the dissociation of adsorbed MoO2Br2 into adsorbed MoO2Br and Br on O-precovered Mo(110) (10.7 O atoms per nm²) (1.12 nm² of surface per periodic cell) was studied in rev-vdW-DF2 (remark: this method missed its lab check on clean surfaces' barriers; the layer rearranges into a higher form than its reference, and a lower one may exist; it may split as it lands; the layer has a lower arrangement that the search missed; the barrier may be too high, as the path starts above the reactants' lowest state), where its activation barrier from the adsorbed reactant equals 0.67 eV.

the dissociation step *CH3C → *CH3 + *C on the (211) facet of Rh was studied in optB88-vdW//rev-vdW-DF2 (remark: the same calculation in rev-vdW-DF2 missed its lab check), where its activation barrier from the adsorbed reactant equals 1.36 eV.

the reaction Ru(C6H6)(chd)* → Ru(C6H6)* + chd* on Ru(0001) precovered with 7.5 NH per nm² (1.59 nm² cell, chd: 1,3-cyclohexadiene) was studied in optB88-vdW//rev-vdW-DF2 (remark: the same calculation in rev-vdW-DF2 missed its lab check on clean surfaces' barriers; DFT didn't follow the whole path), where its activation barrier from the adsorbed reactant equals 2.12 eV and its energy of the transition state relative to the gas-phase reactant equals 1.08 eV.